CdScAsS in R3m; r²SCAN; direction-averaged hole mass mh (harmonic mean): 1.628 m0
MoP2 in C2/m; PBEsol; ΔEf: -0.6 eV atom⁻¹